- amorphous InGaZnO4 of low density (4.75 g/cm³), In atom (bonded to 5 O; 2.87 Å from the defect) at interstitial H (charge +1; as a hydroxyl; nearest metals Zn at 2.4 Å, Zn at 2.4 Å, Ga at 2.7 Å, In at 2.9 Å and Zn at 3.4 Å): LAK on r²SCAN geometries (remark: such values missed their lab check, which had only other elements; a learned potential made the glass; the sign means little, as η is near 1) C_Q(¹¹⁵In) 167 MHz
- amorphous phase of In-Ga-Zn-O with 2:2:1 cation stoichiometry, In atom (bonded to 6 O; to 5 O without the defect; 2.89 Å from the defect) at interstitial H (charge -1; as a hydroxyl; nearest metals Zn at 2.3 Å, Ga at 2.4 Å, Ga at 2.4 Å, In at 2.8 Å and In at 2.9 Å): r2SCAN meta-GGA (remark: such values missed their lab check, which had only other elements; a learned potential made the glass; it may ionize in a larger cell; metals trap two of the electrons, and in HSE06 such forms are almost never as stable as charge +1) C_Q(¹¹⁵In) -204 MHz, electric-field-gradient (EFG) asymmetry η 0.49
- amorphous oxide of In and Ga in the atomic ratio 1:1, In atom (bonded to 5 O; 3.50 Å from the defect) at an O vacancy holding one H (charge +1; as H on metal; the missing O was bonded to 1 In and 3 Ga; nearest metals Ga at 1.8 Å, In at 2.0 Å, Ga at 2.5 Å, Ga at 2.7 Å and Ga at 3.0 Å): LAK on r²SCAN geometries (remark: such values missed their lab check, which had only other elements; a learned potential made the glass) C_Q(¹¹⁵In) -327 MHz
- amorphous phase of In-Ga-Zn-O with 4:2:3 cation stoichiometry, In atom (bonded to 5 O; to 6 O without the defect; 2.74 Å from the defect) at an O vacancy (charge +2; the missing O was bonded to 3 In and 1 Ga; nearest metals In at 2.0 Å, In at 2.4 Å, In at 2.7 Å, Ga at 2.9 Å and In at 3.2 Å): r2SCAN meta-GGA (remark: such values missed their lab check, which had only other elements; a learned potential made the glass) C_Q(¹¹⁵In) 354 MHz, electric-field-gradient (EFG) asymmetry η 0.56
- amorphous In-Ga-Zn oxide (In:Ga:Zn = 2:1:1), In atom (bonded to 5 O; 3.80 Å from the defect) at interstitial H (charge -1; as H on metal; nearest metals Ga at 1.8 Å, In at 2.0 Å, Zn at 2.5 Å, In at 3.1 Å and Ga at 3.2 Å): r2SCAN meta-GGA (remark: such values missed their lab check, which had only other elements; a learned potential made the glass; usually not the lowest form at this charge) C_Q(¹¹⁵In) -252 MHz, electric-field-gradient (EFG) asymmetry η 0.67
- amorphous oxide of In and Ga in the atomic ratio 3:1, In atom (bonded to 5 O; to 6 O without the defect; 2.31 Å from the defect) at an O vacancy holding one H (charge +1; as H on metal; the missing O was bonded to 4 In; nearest metals In at 2.1 Å, In at 2.2 Å, In at 2.3 Å, In at 3.0 Å and Ga at 3.3 Å): HSE06 on r²SCAN geometries (remark: such values missed their lab check, which had only other elements; a learned potential made the glass; the sign means little, as η is near 1) C_Q(¹¹⁵In) 136 MHz
- In2O3 in the amorphous state, In atom (bonded to 5 O; 3.07 Å from the defect) at interstitial H (charge -1; as H on metal; nearest metals In at 1.7 Å, In at 2.0 Å, In at 3.0 Å, In at 3.1 Å and In at 3.1 Å): HSE06 on r²SCAN geometries (remark: such values missed their lab check, which had only other elements; a learned potential made the glass; usually not the lowest form at this charge; includes a lasting rearrangement of the glass; the sign means little, as η is near 1) C_Q(¹¹⁵In) -236 MHz